Computed values

| crystal | symmetry | theory | result |
|---|---|---|---|
| Cr2TiTe4 | #12 | r2SCAN+rVV10 | partial DOS of Cr 3d states at E_F per eV and Cr atom 0.13; partial DOS of Ti 3d states at E_F per eV and Ti atom 0.50; partial DOS of Te 5s states at E_F per eV and Te atom 0.008; partial DOS of Te 5p states at E_F per eV and Te atom 0.093 |
| La2Rh9B6 | #191 | DFT (r2SCAN) | partial DOS of La 5d states at E_F per eV and La atom 0.28; partial DOS of La 4f states at E_F per eV and La atom 0.035; partial DOS of Rh 4d states at E_F per eV and Rh atom 0.20; partial DOS of B 2p states at E_F per eV and B atom 0.14 |
| CaYZnIn | P4mm | DFT (r2SCAN) | partial DOS of Ca 3d states at E_F per eV and Ca atom 0.34; partial DOS of Y 4d states at E_F per eV and Y atom 0.69; partial DOS of Zn 3d states at E_F per eV and Zn atom 0.007; partial DOS of In 5s states at E_F per eV and In atom 0.032; partial DOS of In 5p states at E_F per eV and In atom 0.34 |
| Y3Mg9Ag2 | #71 | DFT (r2SCAN) | partial DOS of Y 4d states at E_F per eV and Y atom 1.61; partial DOS of Ag 4d states at E_F per eV and Ag atom 0.037 |
| La2PdPt4Zn3 | #115 | DFT (r2SCAN) | partial DOS of La 5d states at E_F per eV and La atom 0.73; partial DOS of La 4f states at E_F per eV and La atom 0.062; partial DOS of Pd 4d states at E_F per eV and Pd atom 0.27; partial DOS of Pt 5d states at E_F per eV and Pt atom 0.19; partial DOS of Zn 3d states at E_F per eV and Zn atom 0.011 |
| HfVSe4 | #12 | r2SCAN+rVV10 | partial DOS of Hf 5d states at E_F per eV and Hf atom 0.064; partial DOS of V 3d states at E_F per eV and V atom 0.54; partial DOS of Se 4p states at E_F per eV and Se atom 0.22 |
| Zr2Co3Si | #194 | DFT (r2SCAN) | partial DOS of Zr 4d states at E_F per eV and Zr atom 0.58; partial DOS of Co 3d states at E_F per eV and Co atom 0.81; partial DOS of Si 3p states at E_F per eV and Si atom 0.36 |
| MgAg5Ga2 | #139 | DFT (r2SCAN) | partial DOS of Ag 4d states at E_F per eV and Ag atom 0.055; partial DOS of Ga 4s states at E_F per eV and Ga atom 0.13; partial DOS of Ga 4p states at E_F per eV and Ga atom 0.57 |
| Ti4Fe7Ge6 | Im-3m | DFT (r2SCAN) | partial DOS of Ti 3d states at E_F per eV and Ti atom 0.63; partial DOS of Fe 3d states at E_F per eV and Fe atom 0.72; partial DOS of Ge 4s states at E_F per eV and Ge atom 0.016; partial DOS of Ge 4p states at E_F per eV and Ge atom 0.14 |
| SrY5Zn6 | #65 | DFT (r2SCAN) | partial DOS of Sr 4d states at E_F per eV and Sr atom 0.60; partial DOS of Y 4d states at E_F per eV and Y atom 1.12; partial DOS of Zn 3d states at E_F per eV and Zn atom 0.014 |
| AcAg2Zn3 | #191 | DFT (r2SCAN) | partial DOS of Ac 6d states at E_F per eV and Ac atom 1.21; partial DOS of Ac 5f states at E_F per eV and Ac atom 0.20; partial DOS of Ag 4d states at E_F per eV and Ag atom 0.051; partial DOS of Zn 3d states at E_F per eV and Zn atom 0.008 |
| Sc4Mo2Ga3C3 | #15 | DFT (r2SCAN) | partial DOS of Sc 3d states at E_F per eV and Sc atom 0.42; partial DOS of Mo 4d states at E_F per eV and Mo atom 0.75; partial DOS of Ga 4s states at E_F per eV and Ga atom 0.033; partial DOS of Ga 4p states at E_F per eV and Ga atom 0.23; partial DOS of C 2p states at E_F per eV and C atom 0.13 |
| Y3In4 | R-3 | DFT (r2SCAN) | partial DOS of Y 4d states at E_F per eV and Y atom 0.92; partial DOS of In 5s states at E_F per eV and In atom 0.044; partial DOS of In 5p states at E_F per eV and In atom 0.39 |
| FePt5 | Amm2 | DFT (r2SCAN) | partial DOS of Fe 3d states at E_F per eV and Fe atom 0.59; partial DOS of Pt 5d states at E_F per eV and Pt atom 0.80 |
| Y2Mn2B2C | #12 | DFT (r2SCAN) | partial DOS of Y 4d states at E_F per eV and Y atom 0.49; partial DOS of Mn 3d states at E_F per eV and Mn atom 0.75; partial DOS of B 2p states at E_F per eV and B atom 0.14; partial DOS of C 2p states at E_F per eV and C atom 0.15 |
| TaCu4Au5 | #123 | DFT (r2SCAN) | partial DOS of Ta 5d states at E_F per eV and Ta atom 1.03; partial DOS of Cu 3d states at E_F per eV and Cu atom 0.10; partial DOS of Au 5d states at E_F per eV and Au atom 0.11 |
| B2 SmRh | - | DFT (r2SCAN) | partial DOS of Sm 5d states at E_F per eV and Sm atom 0.35; partial DOS of Rh 4d states at E_F per eV and Rh atom 0.64 |
| PtAu2 | #164 | DFT (r2SCAN) | partial DOS of Pt 5d states at E_F per eV and Pt atom 0.71; partial DOS of Au 5d states at E_F per eV and Au atom 0.086 |
| BaNiSb2 | #42 | r2SCAN+rVV10 | partial DOS of Ba 5d states at E_F per eV and Ba atom 0.47; partial DOS of Ni 3d states at E_F per eV and Ni atom 0.81; partial DOS of Sb 5s states at E_F per eV and Sb atom 0.013; partial DOS of Sb 5p states at E_F per eV and Sb atom 0.42 |
| Cr23C6 | Fm-3m | DFT (r2SCAN) | partial DOS of Cr 3d states at E_F per eV and Cr atom 0.59; partial DOS of C 2p states at E_F per eV and C atom 0.066 |
| Sc4AgAu5 | #123 | DFT (r2SCAN) | partial DOS of Sc 3d states at E_F per eV and Sc atom 0.72; partial DOS of Ag 4d states at E_F per eV and Ag atom 0.029; partial DOS of Au 5d states at E_F per eV and Au atom 0.077 |
| Pd3VS4 | #215 | DFT (r2SCAN) | partial DOS of Pd 4d states at E_F per eV and Pd atom 1.43; partial DOS of V 3d states at E_F per eV and V atom 1.18; partial DOS of S 3p states at E_F per eV and S atom 1.06 |
| Li2Pd3P | R-3m | DFT (r2SCAN) | partial DOS of Pd 4d states at E_F per eV and Pd atom 0.29; partial DOS of P 3p states at E_F per eV and P atom 0.46 |
| Nb2IrB2 | #71 | DFT (r2SCAN) | partial DOS of Nb 4d states at E_F per eV and Nb atom 0.72; partial DOS of Ir 5d states at E_F per eV and Ir atom 0.70; partial DOS of B 2p states at E_F per eV and B atom 0.11 |